Compound; Case; Method; Al-F distance (bond that the reaction forms) [Å]; Al-F Mayer bond order (bond that the reaction forms)
the transition state of the gas-phase ligand exchange MoF5 + Al(N(CH3)2)3 → Mo(N(CH3)2)F4 + Al(N(CH3)2)2F; doublet path, step 2 of 2; ωB97X-D3(BJ); 1.75; 0.71
an intermediate of the gas-phase ligand exchange WO(CH3)2F2 + Al(CH3)3 → WO(CH3)3F + Al(CH3)2F; singlet, with both the old and the new bonds; ωB97X-V; 1.76; 0.69
post-reaction complex of the ligand exchange PtH3F3 + AlH3 → PtH4F2 + AlH2F in the gas phase; triplet electronic state; ωB97X-D3(BJ); 1.66; 1.08